Calculated properties

Q: What does rev-vdW-DF2 give for monoclinic SnReSe4 [P2/m]?
A: The magnetization M is 0.14 μB/atom.

Q: What does GGA-PBEsol give for GdZnTl [P63/mmc] (-0.8% biaxial strain in the (0001) plane)?
A: The magnetization M is 2.44 μB/atom.

Task: estimate the GGA-PBEsol result for trigonal MnRu2CoGe2 [P3m1] (same cell size and shape as MnFe2CoGe2).
Answer: magnetization M 0.67 μB/atom

Q: What does PBEsol+U give for double perovskite Ba2CoMoO6 (P = 10 GPa)?
A: The magnetization M is 0.30 μB/atom.

Q: What does GGA-PBE give for hexagonal LuFe6Ge3Si3 [P-6m2] (+1.6% uniaxial deformation along [0001])?
A: The magnetization M is 0.58 μB/atom.

Task: estimate the PBE+U result for SrMn2Si2O7 [Cmcm].
Answer: magnetization M 0.00 μB/atom

Task: estimate the GGA-PBEsol result for LaCeH6 [R-3m] (-2.4% biaxial strain in the (11-20) plane).
Answer: magnetization M 0.13 μB/atom

Task: estimate the GGA-PBE result for kagome LuMn6Sn6 [P6/mmm] (spins alternating (10-11) planes).
Answer: magnetization M 0.00 μB/atom